clean Si(001)-(2×1) surface, reaction Si(SiH3)4(g) → Si(SiH3)3* + SiH3* (dissociative adsorption; the two halves go to facing atoms of two dimer rows) at whichever two nearby dimer atoms give the lowest path (bare Si and bare Si), surface supercell of 2.36 nm²
functional: r2SCAN+rVV10
remark: other bonds change too; the saddle covers only part of the step; the saddle may be that of another motion
Si-Si distance at the transition state (a bond that the reaction forms, shorter of two): 4.08 Å
Si-Si distance at the transition state (a bond that the reaction forms, longer of two): 4.53 Å
Si-Si distance at the transition state (a bond that the reaction breaks): 2.32 Å
lower bound on the transition state's imaginary frequency: 84 cm-1